First-principles data

r²SCAN run on Hf2TiMo3N6 (P1), neutral Hf vacancy (site 2 of 2), 36-atom cell finished: average outward displacement of the defect's nearest neighbors = 0.090 angstrom, maximum host-atom displacement = 0.226 angstrom
HSEsol run on ordered AlP0.5Sb0.5 (R3m, No. 160), (11-20) surface plane, 8.2 Å thick film finished: E_vac − E_VBM = 5.53 eV
HSE run on MnBr2 (P63mc, No. 186), two-dimensional structure, 1-layer finished: conduction band minimum below the vacuum level = 3.25 eV
HSE run on AgGaPtO4 (Imma, No. 74), Ag-site Mn, substituted fraction x = 1/4 finished: calculated width of the largest electronic gap close to EF = 1.196 eV, calculated HOMO-LUMO gap = 0.229 eV, total spin moment per cell = 4 μB, highest spin magnetic moment among all atomic sites = 4.537 μB
GGA-PBEsol run on Y4N2STe2 (C2/m, No. 12) finished: strong optical absorption onset E_onset at 10 μm⁻¹ = 2.259 eV, spectral reflectance at 589 nm = 30.61 %, index of refraction n for 589 nm light = 3.460, extinction coefficient k at 589 nm = 0.228, index of refraction n for 193 nm light = 1.885, extinction coefficient k at 193 nm = 1.987
GGA-PBEsol run on Co3Zn (P-6m2, No. 187), (11-20) surface plane, 3.8 Å thick film finished: magnetic moment per atom = 1.22 Bohr magnetons per atom
r²SCAN run on Co5Pd3 (I4/mmm, No. 139), Co-site Ni (next to 8 Co and 4 Pd), with 5% nickel finished: average DOS within approximately ±0.4 eV of the Fermi level = 0.856 states/eV per atom, spin polarization P close to the Fermi level = -69.45 %, highest spin magnetic moment among all atomic sites = 2.113 μB
vdW-DF2 run on Ca2VO3 (Immm, No. 71), neutral vanadium monovacancy, 36 atoms/cell finished: total spin moment per cell = 1.001 μB, highest spin magnetic moment among all atomic sites = 2.407 μB
HSE run on Ga4N3As (Cm, No. 8), (010) surface plane, 5.0 Å thick film finished: E_vac − E_VBM = 5.80 eV
r²SCAN run on V2Ru (Cmcm, No. 63), (001) surface plane, 4.2 Å thick film finished: mean NN distance = 2.459 angstrom, distance between the top and bottom atomic planes of the slab = 2.115 angstrom, smallest interatomic separation = 2.439 angstrom
GGA-PBEsol run on chalcopyrite AgGaTe2, Ga-site P, substituted fraction x = 1/8 finished: substitutional energy = 2.16 eV
PBEsol+DMFT run on Hf2CrMn3 (R-3m, No. 166), neutral Cr monovacancy, 24 atoms/cell finished: largest paramagnetic-state d-shell local moment at long times = 0.803 μB, largest instantaneous d-shell moment m_inst = 2.206 μB
LDA run on MnAu4Al2 (I4/mmm), neutral Mn interstitial, 28-atom cell, from the pure elements (remark: doubtful: it includes the strain energy of another functional's geometry) finished: defect formation enthalpy ΔHf = 0.41 eV
GGA-PBEsol run on CaAuZn3 (Cmcm, No. 63), (110) surface plane, 15.3 Å thick film finished: workfunction = 3.88 eV
HSE06+D3 run on Cu2TeCl6 (R-3), sheet, 1 layer finished: E_vac − E_VBM = 6.85 eV
r²SCAN run on PtS (P42/m), Co substituting for Pt (site 3 of 3), 6.25% Co finished: calculated width of the largest electronic gap close to EF = 0.278 eV, calculated HOMO-LUMO gap = 0.278 eV [experiment: undoped PtS (P42/mmc): band gap 0.64 eV (thermal gap)]
rev-vdW-DF2 run on ScRh4 (I4/m, No. 87) (remark: doubtful: it includes the strain energy of another functional's geometry) finished: E_f = -0.45 eV atom⁻¹
r²SCAN run on W3Te4, (10-11)-cut slab, film thickness ~14 Å finished: workfunction = 4.85 eV
LDA run on B2 ScZn, (110) surface plane, 4.7 Å thick film (remark: doubtful: it includes the strain energy of another functional's geometry) finished: surface energy σ = 1.73 J m-2
PET-OMAD-S (machine-learned potential) run on Ti4CP2N (P-3m1, No. 164) finished: bulk elastic modulus = 193 GPa
optPBE-vdW run on rock-salt USb, neutral U monovacancy, Sb-rich environment, 32 atoms per supercell (remark: doubtful: it includes the strain energy of another functional's geometry) finished: defect formation enthalpy ΔHf = 0.67 eV
GGA-PBEsol run on TlGeSbBr6 (P312, No. 149), (11-20) surface plane, 14.3 Å thick film finished: E_vac − E_VBM = 5.93 eV
r2SCAN+SOC run on tetragonal Cu2CdGeSe4, Se-site P, substituted fraction x = 1/16 (remark: doubtful: it includes the strain energy of another functional's geometry) finished: substitutional energy = 0.89 eV
r²SCAN run on LaLuGa2O6 (R32, No. 155) (remark: doubtful: the cell and its end members may not have kept one structure) finished: formation energy referenced to the R-3c phases of LaGaO3 and LuGaO3 = 20.16 meV atom⁻¹
r2SCAN+rVV10 run on TiNi3Si4 (Pm, No. 6), neutral interstitial Ti, 32-atom host supercell, chemical potentials taken from the elemental phases (remark: doubtful: a label or description may not fit the structure that was computed) finished: defect formation enthalpy ΔHf = -0.77 eV
GGA-PBEsol run on ordered Sr0.75Ca0.25O (Pm-3m, No. 221) finished: reciprocal of the direction-averaged inverse hole effective mass = 0.829 mₑ, G_Hill = 63.42 GPa, isotropic Young's modulus in the Voigt–Reuss–Hill (VRH) scheme = 156.5 GPa, C11 = 193.9 GPa, C12 = 49.92 GPa, C44 = 58.28 GPa
HISS run on BaScIrO6 (P312, No. 149), neutral interstitial Ba, 27 atoms/cell finished: total spin moment per cell = 8 μB, highest spin magnetic moment among all atomic sites = 1.393 μB
HSEsol run on HfZrCN (P3m1, No. 156), (11-20) surface plane, 8.0 Å thick film (remark: doubtful: it includes the strain energy of another functional's geometry) finished: surface energy σ = 3.18 J m-2
r²SCAN run on Tl2ReCl6 (Fm-3m, No. 225), (111) surface plane, 11.2 Å thick film (remark: not the ground state) finished: conduction band minimum below the vacuum level = 4.53 eV
SOGGA run on SrAgCu2Sb2 (P-3m1, No. 164), (10-10) surface plane, 3.8 Å thick film (remark: doubtful: it includes the strain energy of another functional's geometry) finished: surface energy σ = 0.94 J m-2
r²SCAN run on ordered Ga1.5Al0.5NP (R3m, No. 160) finished: lattice constant a = 3.519 angstrom, length of lattice vector c = 34.84 angstrom
HSE run on NaAgF2 (R-3m), Mg substituting for Na, 1 in 7 finished: calculated width of the largest electronic gap close to EF = 3.057 eV, calculated HOMO-LUMO gap = 0.000 eV